DFT results

Measurements on LiI (Fm-3m) find a zone-centre TO phonon of 144 cm⁻¹ (NaCl structure). LiI [Fm-3m] was studied in DFT (PBE), where its transverse optical phonon frequency at the Γ point equals 117 cm-1.

Within r²SCAN + SOC, VRhSi [Pnma] is found to have a magnetocrystalline anisotropy constant of 0.67 MJ/m³ and a magnetocrystalline anisotropy energy of 0.17 meV per magnetic atom.

Ti7Sn3O20 [#65] was studied in r²SCAN + SOC, where its Seebeck coefficient S (undoped, DOS scattering, 900 K) equals -278 μV/K.

The 197Au Mössbauer spectrum of Hf2AuP [R-3m] was studied in r2SCAN meta-GGA, where its electric quadrupole splitting at the gold nucleus equals -3.83 mm/s, its principal component of the electric field gradient at the gold site equals -36.1 ×10²¹ V/m² and its quadrupole asymmetry parameter for gold equals 0.00.